DFT results

Task: estimate the GGA-PBEsol result for VYAs₂ (space group P4/mmm) (+1.5% biaxial strain in the (001) plane).
Answer: magnetic moment 0.00 μB per atom

Q: What does revTPSS give for NbCrO₄ (space group I4̄m2)?
A: The magnetic moment is 0.50 μB per atom.